Computed values

compound & space group & method & remark & highest phonon wavenumber at q = 0 (without LO–TO splitting) [cm⁻¹] \\
\hline
tetragonal TaPd & P4/mmm & HSE & without LO-TO splitting & 178 \\